Calculated properties

[r2SCAN+D3(BJ)-ATM] Sn2ZnHgSb4 (I-4, no. 82), +3% [110]/[001] shear strain: strain energy = 2.723 meV per atom, τ_shear = 0.909 GPa
[TM] Al2SbAs (P4/mmm, no. 123), uniaxial strain ε = +2.4% along [110] (remark: doubtful): strain energy = 4.706 meV per atom